crystal & space group & theory & remark & formation energy [eV per atom] & measured \\
\hline
VNi$_{2}$Ga & P4/mmm & HSE06 & doubtful: it includes the strain energy of another functional's geometry & -0.2 & - \\
ordered Hf$_{0.25}$Ti$_{0.75}$C & Pm$\bar{3}$m & OFR2 & - & -1.0 & - \\
ScTa$_{3}$Zr$_{2}$ & P$\bar{6}$2m & optB88-vdW & doubtful: it includes the strain energy of another functional's geometry & 0.2 & - \\
GaSb3As4 & P-3m1 & PBEsol & - & 0.1 & - \\
Cs$_{2}$LiInI$_{4}$ & P2/m & PET-OMat-S+D3(BJ) (machine-learned potential) & - & -1.4 & - \\
BaSrFeTaO$_{6}$ & F$\bar{4}$3m & LAK & not the ground state; doubtful: it includes the strain energy of another functional's geometry & -3.0 & - \\
Mg$_{8}$Cu$_{2}$AlZn & P422 & LDA & - & 0.0 & - \\
ordered Ta$_{0.5}$Nb$_{2.5}$Si & P$\bar{4}$m2 & HSE06 & - & -0.4 & - \\
Mo3Se2Te4 & P3m1 & HSE06 & doubtful: it includes the strain energy of another functional's geometry & -0.4 & - \\
AuGeP & R3m & r2SCAN & - & 0.3 & - \\
TiTaWMo & Pmmm & vdW-DF2 & - & -0.1 & - \\
Ga$_{2}$Te$_{5}$ & Cmc2$_{1}$ & HSE06+D3(BJ) & - & -0.3 & - \\
Hg$_{6}$S$_{2}$Te$_{3}$Se & P1 & HSE06 & - & -0.3 & - \\
TiGa$_{2}$Al$_{3}$ & P$\bar{4}$m2 & HSE06 & - & -0.2 & - \\
KAlO2 & P-3m1 & r2SCAN & - & -2.6 & KAlO2 (Pbca): formation enthalpy = -1141 kJ/mol (298 K) \\
LuAlSi2 & P-3m1 & SevenNet-l3i5 (machine-learned potential) & - & -0.4 & - \\
SnPbTi2O6 & P4mm & r2SCAN & - & -2.5 & - \\
MgSnSe$_{2}$ & P$\bar{3}$m1 & PBEsol & - & -0.8 & - \\
Ti$_{2}$HfN$_{3}$ & Immm & PBEsol & - & -1.9 & - \\
Fe$_{5}$W$_{3}$ & R32 & r2SCAN & - & 0.2 & - \\
La$_{3}$CuNi & Cmcm & PBEsol & - & -0.1 & - \\
TiNb$_{2}$Al$_{9}$ & P$\bar{3}$m1 & LDA & - & -0.3 & - \\
tetragonal Pt₂Ni₂AgIrAl₆ & I4mm & PET-OMat-S (machine-learned potential) & - & -0.7 & - \\
ordered K$_{0.5}$Na$_{0.5}$TlI$_{2}$ & P2/m & mBEEF & - & -1.2 & - \\